BaCa(CO3)2 [P21/m], Ca on Ba's site
functional: r2SCAN with HSE06 band edges
emission linewidth at 300 K for hole capture by the -2 charge state: 1.10 eV

barium pentatitanate [P2$_{1}$/c, No. 14], carbon on the oxygen site, Wyckoff 4e, x = 0.21, y = 0.57, z = 0.67
functional: r2SCAN with HSE06 band edges
remark: further charges may be stable
emission linewidth at 300 K for hole capture by the -2 charge state: 0.60 eV

GaS [P-6m2], S vacancy, site 2g at 0 0 0.35
functional: r2SCAN+rVV10 with HSE06 band edges
emission linewidth at 300 K for hole capture by the -1 charge state: 0.35 eV

beta-Mg2P2O7 [C2/m], interstitial O
functional: r2SCAN with HSE06 band edges
emission linewidth at 300 K for electron capture by the -1 charge state: 1.03 eV

GaIn$_{2}$F$_{5}$ [C2/c, No. 15], magnesium on the gallium site
functional: r2SCAN+rVV10 with HSE06 band edges
remark: further charges may be stable
emission linewidth at 300 K for electron capture by the 0 charge state: 0.61 eV

Mo$_{4}$La$_{3}$O$_{16}$F [P-1, No. 2], niobium on the molybdenum site, atomic position 2i: 0.31, 0.09, 0.01
functional: r2SCAN with HSE06 band edges
remark: further charges may be stable
emission linewidth at 300 K for electron capture by the 0 charge state: 0.72 eV

Ba$_{4}$B$_{2}$ON$_{4}$ [Cmce, No. 64], cobalt on the barium site, Wyckoff site 8f, x = 0, y = 0.19, z = 0.31
functional: r2SCAN with HSE06 band edges
emission linewidth at 300 K for hole capture by the -1 charge state: 0.63 eV

GeSeS [P2$_{1}$/c, No. 14], selenium vacancy defect
functional: r2SCAN+rVV10 with HSE06 band edges
emission linewidth at 300 K for hole capture by the -1 charge state: 0.43 eV

MgCa$_{2}$Li$_{4}$Si$_{2}$N$_{6}$ [C2/m, No. 12], sodium on the calcium site
functional: r2SCAN with HSE06 band edges
remark: further charges may be stable
emission linewidth at 300 K for electron capture by the 0 charge state: 0.61 eV

tetragonal strontium hafnium oxide [I4/mcm, No. 140], strontium vacancy defect
functional: r2SCAN with HSE06 band edges
remark: The perfect crystal gains by a distortion that a defect or a carrier set off in another calculation, so it is probably unstable at 0 K, and these numbers are for the undistorted form
emission linewidth at 300 K for electron capture by the -1 charge state: 0.68 eV

potassium metatitanate [Cmcm, No. 63], tantalum on the titanium site
functional: r2SCAN with HSE06 band edges
remark: further charges may be stable
emission linewidth at 300 K for hole capture by the 0 charge state: 0.68 eV

clinoenstatite (magnesium metasilicate), silicon-on-magnesium antisite defect, Wyckoff 4e, x = 0.24, y = 0.01, z = 0.46
functional: r2SCAN with HSE06 band edges
remark: further charges may be stable
emission linewidth at 300 K for hole capture by the +1 charge state: 0.97 eV

Bi$_{2}$DyO$_{4}$I [P4/mmm, No. 123], tin on the bismuth site
functional: r2SCAN with HSE06 band edges
emission linewidth at 300 K for hole capture by the -1 charge state: 0.48 eV

ilmenite-type zinc metatitanate [R-3, No. 148], fluorine on the oxygen site
functional: HSE06
remark: further charges may be stable
emission linewidth at 300 K for hole capture by the 0 charge state: 0.70 eV

hexagonal lanthanum sesquioxide [P-3m1, No. 164], silver on the lanthanum site
functional: r2SCAN with HSE06 band edges
remark: further charges may be stable
emission linewidth at 300 K for electron capture by the 0 charge state: 0.72 eV

alpha′-digallium trisulfide [Cc, No. 9], sulfur vacancy defect, on the 4a site, fractional coordinates 0.2, 0.09, 0.63
functional: r2SCAN with HSE06 band edges
emission linewidth at 300 K for electron capture by the +2 charge state: 0.61 eV